Computed values

1. Ti4Co3Cu (#47): PBEsol (remark: without LO-TO splitting) highest-frequency Γ mode without LO–TO splitting 305 cm-1
2. TiAl3-type Pd3In (I4/mmm): r²SCAN (remark: without LO-TO splitting) highest-frequency Γ mode without LO–TO splitting 199 cm-1
3. SnGe7Pb4 (#156): PBEsol (remark: without LO-TO splitting) highest-frequency Γ mode without LO–TO splitting 241 cm-1
4. Sc2PbSnO6 (#146), +1% biaxial strain in the (0001) plane: r²SCAN (remark: without LO-TO splitting) highest-frequency Γ mode without LO–TO splitting 652 cm-1
5. SrOsIrSe6 (#149): PBEsol (remark: without LO-TO splitting) highest-frequency Γ mode without LO–TO splitting 225 cm-1
6. MoMn2Al (#225), -3% biaxial strain in the (001) plane: PBEsol (remark: without LO-TO splitting) highest-frequency Γ mode without LO–TO splitting 389 cm-1
7. Cu2GaPSe4 (I-42m): PET-OMat-S (machine-learned potential) (remark: without LO-TO splitting) highest-frequency Γ mode without LO–TO splitting 229 cm-1
8. Ca4PCl5 (#12), -1% uniaxial strain along [100]: PBEsol (remark: without LO-TO splitting) highest-frequency Γ mode without LO–TO splitting 300 cm-1
9. BeZn4Se2Te3 (Cm): r²SCAN (remark: without LO-TO splitting) highest-frequency Γ mode without LO–TO splitting 470 cm-1
10. CoCrN2 (#186): r²SCAN (remark: doubtful: the cells may be in different spin or electronic states, so their differences needn't come from the stated change; without LO-TO splitting) highest-frequency Γ mode without LO–TO splitting 860 cm-1
11. NbAuLi (Cmme), at 3 GPa: PET-OMat-S (machine-learned potential) (remark: without LO-TO splitting) highest-frequency Γ mode without LO–TO splitting 454 cm-1
12. HfVTi2S8 (P3m1), on the lattice of HfZrTi2S8: r2SCAN+rVV10 (remark: without LO-TO splitting) highest-frequency Γ mode without LO–TO splitting 361 cm-1
13. ZnSiPSb (#9): PBEsol (remark: without LO-TO splitting) highest-frequency Γ mode without LO–TO splitting 458 cm-1
14. Na3YP2O8 (#12): r²SCAN (remark: without LO-TO splitting) highest-frequency Γ mode without LO–TO splitting 1151 cm-1
15. AlGa2PAs2 (#119): SevenNet-l3i5 (machine-learned potential) (remark: without LO-TO splitting) highest-frequency Γ mode without LO–TO splitting 358 cm-1
16. Ba2NiZn (#160): PBEsol (remark: without LO-TO splitting) highest-frequency Γ mode without LO–TO splitting 171 cm-1